{"formula": "Pd2Au2Cu", "sg": "C2/m", "case": "(110) surface, 14.1 Å film", "xc": "DFT (r2SCAN)", "D(E) averaged from about 0.2 eV below to about 0.2 eV above E_F [states/eV per atom]": 0.422}
{"formula": "Ge5Si3C2", "sg": "#44", "case": "(100) face, 5.4 Å slab", "xc": "DFT (PBEsol)", "remark": "doubtful: the cells may differ in a second way, such as a distortion that only some of them made, so their differences needn't come from the stated change", "D(E) averaged from about 0.2 eV below to about 0.2 eV above E_F [states/eV per atom]": 0.412}
{"formula": "Sc5SeS5", "sg": "#12", "case": "(100) face, 5.5 Å slab", "xc": "r²SCAN+SOC", "D(E) averaged from about 0.2 eV below to about 0.2 eV above E_F [states/eV per atom]": 0.379}
{"formula": "η-AuSn4", "sg": "#68", "case": "(010) face, 5.9 Å slab", "xc": "DFT (PBEsol)", "remark": "doubtful", "D(E) averaged from about 0.2 eV below to about 0.2 eV above E_F [states/eV per atom]": 0.510}
{"formula": "TiCoAl4", "case": "(010)-oriented film, ca. 10 Å thick, in the ordered crystal's own setting, outermost Al sites occupied by Si", "xc": "DFT (r2SCAN)", "D(E) averaged from about 0.2 eV below to about 0.2 eV above E_F [states/eV per atom]": 0.592}
{"formula": "SrAuBi2", "case": "(100)-oriented film, ca. 7 Å thick, in the ordered crystal's own setting, outermost Sr sites occupied by Ba", "xc": "DFT (PBEsol)", "remark": "doubtful", "D(E) averaged from about 0.2 eV below to about 0.2 eV above E_F [states/eV per atom]": 0.608}
{"formula": "La2ZnRhO6", "sg": "#14", "case": "(010) face, 11.3 Å slab", "xc": "SOGGA", "D(E) averaged from about 0.2 eV below to about 0.2 eV above E_F [states/eV per atom]": 0.493, "spin polarization around the Fermi energy [%]": -70.10, "max. atomic spin moment m_s [μB]": 0.581}
{"formula": "Sr6Pt2Au", "sg": "P-31m", "case": "(11-20) surface, 11.1 Å film", "xc": "HISS", "remark": "doubtful", "D(E) averaged from about 0.2 eV below to about 0.2 eV above E_F [states/eV per atom]": 0.457}
{"formula": "Sr2Ag", "sg": "#140", "case": "(101) face, 7.9 Å slab", "xc": "DFT (PBEsol)", "D(E) averaged from about 0.2 eV below to about 0.2 eV above E_F [states/eV per atom]": 0.723}
{"formula": "Ca4PdAg", "sg": "#124", "case": "(110) face, 10.4 Å slab", "xc": "hybrid DFT (HSE06)", "D(E) averaged from about 0.2 eV below to about 0.2 eV above E_F [states/eV per atom]": 0.517}
{"formula": "ThNiAl", "sg": "#189", "case": "(10-10) face, 18.0 Å slab", "xc": "hybrid DFT (HSE06)", "D(E) averaged from about 0.2 eV below to about 0.2 eV above E_F [states/eV per atom]": 0.410}
{"formula": "CoGa3", "sg": "#136", "case": "(100) face, 6.2 Å slab", "xc": "MS2", "D(E) averaged from about 0.2 eV below to about 0.2 eV above E_F [states/eV per atom]": 0.635}
{"formula": "Ba4Sr3Ca2", "sg": "#12", "case": "(100) face, 9.0 Å slab", "xc": "hybrid DFT (HSE06)", "D(E) averaged from about 0.2 eV below to about 0.2 eV above E_F [states/eV per atom]": 1.668}
{"formula": "YB6", "sg": "#221", "xc": "r²SCAN+SOC", "D(E) averaged from about 0.2 eV below to about 0.2 eV above E_F [states/eV per atom]": 0.120}
{"formula": "Ru3RhAl4", "sg": "#123", "case": "(110) face, 4.2 Å slab", "xc": "SOGGA", "D(E) averaged from about 0.2 eV below to about 0.2 eV above E_F [states/eV per atom]": 1.286}
{"formula": "TiNb2Mo3", "sg": "#38", "case": "(010) face, 6.8 Å slab", "xc": "DFT (r2SCAN)", "D(E) averaged from about 0.2 eV below to about 0.2 eV above E_F [states/eV per atom]": 1.223}
{"formula": "V5Mo3", "sg": "#123", "case": "(110) face, 10.7 Å slab", "xc": "HISS", "D(E) averaged from about 0.2 eV below to about 0.2 eV above E_F [states/eV per atom]": 0.647}
{"formula": "Hf2Ru", "sg": "#123", "case": "(101) face, 12.3 Å slab", "xc": "optPBE-vdW", "D(E) averaged from about 0.2 eV below to about 0.2 eV above E_F [states/eV per atom]": 0.843}
{"formula": "SrPdAl3", "sg": "#107", "case": "(100) face, 6.5 Å slab", "xc": "r²SCAN+rVV10", "remark": "doubtful", "D(E) averaged from about 0.2 eV below to about 0.2 eV above E_F [states/eV per atom]": 0.458}
{"formula": "Ca2LaCu4Ga2", "sg": "C2/m", "case": "(110) surface, 7.8 Å film", "xc": "hybrid DFT (HSE06)", "D(E) averaged from about 0.2 eV below to about 0.2 eV above E_F [states/eV per atom]": 0.480}
{"formula": "CuGeP2", "case": "(110)-oriented film, around 8 Å in thickness, indices relative to the ordered structure's axes", "xc": "SOGGA", "D(E) averaged from about 0.2 eV below to about 0.2 eV above E_F [states/eV per atom]": 0.330}
{"formula": "CaNi2Ga2", "sg": "#139", "case": "(100) face, 6.1 Å slab", "xc": "DFT (r2SCAN)", "D(E) averaged from about 0.2 eV below to about 0.2 eV above E_F [states/eV per atom]": 0.502}
{"formula": "TaNb2Co9", "sg": "#166", "case": "(0001) face, 12.3 Å slab", "xc": "DFT (PBEsol)", "D(E) averaged from about 0.2 eV below to about 0.2 eV above E_F [states/eV per atom]": 0.975, "spin polarization around the Fermi energy [%]": -30.03, "max. atomic spin moment m_s [μB]": 1.067}
{"formula": "Sc4CoCu3", "sg": "#123", "case": "(110) face, 4.5 Å slab", "xc": "HISS", "D(E) averaged from about 0.2 eV below to about 0.2 eV above E_F [states/eV per atom]": 0.416, "max. atomic spin moment m_s [μB]": 1.691}
{"formula": "Sc3RuGa2Al3", "sg": "#189", "case": "(10-10) face, 22.9 Å slab", "xc": "DFT (r2SCAN)", "D(E) averaged from about 0.2 eV below to about 0.2 eV above E_F [states/eV per atom]": 0.572}
{"formula": "MgRh4Ge6", "sg": "#121", "case": "(001) face, 13.6 Å slab", "xc": "hybrid DFT (HSE06)", "D(E) averaged from about 0.2 eV below to about 0.2 eV above E_F [states/eV per atom]": 0.237}
{"formula": "Y2Pt2Sn", "sg": "#127", "case": "(100) face, 3.8 Å slab", "xc": "N12", "remark": "doubtful", "D(E) averaged from about 0.2 eV below to about 0.2 eV above E_F [states/eV per atom]": 0.599}
{"formula": "D023 MgAg3", "case": "(100) face, 10.2 Å slab", "xc": "SCAN+rVV10", "remark": "doubtful", "D(E) averaged from about 0.2 eV below to about 0.2 eV above E_F [states/eV per atom]": 0.363}
{"formula": "SrLaAuGe", "sg": "F-43m", "case": "(110) surface, 7.9 Å film", "xc": "BEEF-vdW", "D(E) averaged from about 0.2 eV below to about 0.2 eV above E_F [states/eV per atom]": 0.258}
{"formula": "NiSn6Bi", "sg": "#12", "case": "(110) face, 3.4 Å slab", "xc": "HISS", "D(E) averaged from about 0.2 eV below to about 0.2 eV above E_F [states/eV per atom]": 0.445}
{"formula": "Y3PtIn5", "sg": "#189", "case": "(10-10) face, 19.2 Å slab", "xc": "DFT (PBEsol)", "D(E) averaged from about 0.2 eV below to about 0.2 eV above E_F [states/eV per atom]": 0.474}
{"formula": "Ca3Pt2In3", "sg": "#189", "case": "(10-10) face, 19.1 Å slab", "xc": "vdW-DF-cx", "remark": "doubtful", "D(E) averaged from about 0.2 eV below to about 0.2 eV above E_F [states/eV per atom]": 0.577}